Simulation summary

Task: estimate the DFT-PBEsol result for K2TeBr4I2 in I4/m (remark: without LO-TO splitting).
Answer: highest-frequency Γ mode without LO–TO splitting 182 cm-1